{"formula": "Ti₃Pd₅", "sg": "P4/mmm", "case": "+3% equibiaxial strain in (001)", "xc": "r2SCAN", "D(E) averaged from about 0.2 eV below to about 0.2 eV above E_F [states/eV per atom]": 0.591, "strain energy per atom [meV per atom]": 22.12, "average in-plane stress (tensile positive) [GPa]": 7.580}